When Zn substituting for Pd in L12 Pd3Sn [Pm-3m] (1 in 24) is calculated with vdW-DF2, the theoretical gap between filled and empty levels is 0.000 eV.